Mg2Ni3P [R-3m], P_Mg^{×}, 24-atom cell, from the pure elements / PET-OMAD-S (machine-learned potential) / defect formation enthalpy ΔHf 0.7 eV
TaMo2ReS8 [Pmm2], neutral S vacancy (site 2 of 4), 24-atom cell, from the pure elements / DFT-LDA (remark: doubtful: it includes the strain energy of another functional's geometry) / defect formation enthalpy ΔHf 3.8 eV
TaMoN2 [P3m1], Vac_Mo^{×} (site 1 of 2), 32-atom cell, from the pure elements / PET-OMAD-S (machine-learned potential) / defect formation enthalpy ΔHf 1.4 eV
LaLuO3 [P-3m1], Vac_O^{×} (12-fold site), 30-atom cell, from the pure elements / r2SCAN meta-GGA (remark: doubtful: it includes the strain energy of another functional's geometry) / defect formation enthalpy ΔHf 6.8 eV
NiFe [P-6m2], Vac_Fe^{×}, 36-atom cell, Ni-rich / rSCAN (remark: doubtful: it includes the strain energy of another functional's geometry) / defect formation enthalpy ΔHf 1.5 eV
BiInO3 [R32], Bi_In^{×}, 30-atom cell, from the pure elements / DFT (PBEsol) / defect formation enthalpy ΔHf 0.9 eV
B1 PbSe, Li_i^{×}, 32-atom cell, from the pure elements / DFT (PBE) (remark: doubtful: it includes the strain energy of another functional's geometry) / defect formation enthalpy ΔHf -0.2 eV
Sn4S7Se [R3m], neutral S vacancy (site 3 of 3), 24-atom cell, from the pure elements / PET-OMAD-S (machine-learned potential) / defect formation enthalpy ΔHf 1.6 eV